Calculated properties

[PBEsol+U] ferruccite (NaBF4) in Cmcm: theoretical smallest direct gap = 8.368 eV
[PET-OMat-S (machine-learned potential)] Zn5S4Se in R3m, rhombohedral (remark: without LO-TO splitting): highest optical phonon frequency at Γ = 325 cm-1
[DFT-PBEsol] Zr3W2Si3 in P63/mcm, hexagonal: theoretical band gap = 0.0 eV
[optB88-vdW] Mg3ZnO4 in R-3m, rhombohedral: elastic stiffness coefficient c33 = 313.4 GPa, elastic stiffness coefficient c44 = 87.03 GPa, Voigt-Reuss-Hill Poisson ratio ν_VRH = 0.221, longitudinal sound speed in the polycrystalline material = 8.175 km/s, transverse wave speed cT in a polycrystalline solid = 4.891 km/s, elastic-constant Debye temperature TD = 754.4 K
[DFT-r2SCAN] Zn2SeTe in P3m1, trigonal: electron effective mass m* = 0.12 m₀
[DFT-PBEsol] LaPtBi in P-6m2, hexagonal, at 2 gigapascals: theoretical band gap = 0.0 eV
[DFT-PBE] Hf3Co2Si3 in Cmcm, orthorhombic, +2% biaxial strain in (001), no Poisson relaxation: mean distance to the closest neighbouring atom = 2.484 angstrom, shortest Si–neighbor distance in the first coordination shell = 2.304 angstrom, maximum first-shell Si–neighbour separation r_max = 3.081 angstrom
[r²SCAN+D3(BJ)] beta-quartz SiO2, uniaxial [1-100] strain of +0.75% (remark: doubtful): directional harmonic mean hole mass ⟨1/mh*⟩⁻¹ = 2.416 m₀
[DFT-PBE] CsSrBr3 in P1, triclinic, at 1 gigapascals: volume = 42 Å³/atom
[DFT-PBEsol] Mg4NAsCl2 in I-4m2: volume = 18 Å³/atom
[DFT-PBEsol] WMo5 in P4/mmm, tetragonal, ε = -2.4% along [001], all other strain components zero: mean distance to the closest neighbouring atom = 2.693 angstrom, shortest Mo–neighbor distance in the first coordination shell = 2.691 angstrom, maximum first-shell Mo–neighbour separation r_max = 2.698 angstrom
[HSE06@PBE] SbAsTa2O8 in P1, triclinic: theoretical smallest direct gap = 4.051 eV